Calculated properties

Within rev-vdW-DF2, HBr(ads) on Si-terminated WSi$_{2}$(112), tetragonal phase is found to have a r(Br–H) within the adsorbate of 1.47 Å.
Within rev-vdW-DF2, HBr adsorbed on Si-terminated NbSi2(10-12) is found to have a r(Br–H) within the adsorbate of 1.47 Å.
HBr adsorbed on Mo(110) precovered with 8.0 N per nm² (1.12 nm² cell) was studied in rev-vdW-DF2, where its r(Br–H) within the adsorbate equals 1.45 Å.